Calculated properties

Q: What does r²SCAN give for the (711) facet of Ni5Pt2 (space group No. 65) (remark: on (711), with the saddle 0.21 eV below the gas)?
A: The H2 dissociation barrier starting from the gas-phase molecule at the r2SCAN level is 0 eV.

Q: What does r²SCAN give for the (102) facet of ordered Cd0.25Zn0.75S (space group No. 121) (remark: on (102), next to S and Zn)?
A: The H2 dissociation barrier starting from the gas-phase molecule at the r2SCAN level is 1.068 eV, the ΔE‡_diss(H2*, r²SCAN) is 1.15 eV, the r2SCAN saddle-point energy for H2 dissociation is 1.07 eV and the DFT-r2SCAN energy of side-by-side H2 dissociation products is 0.85 eV.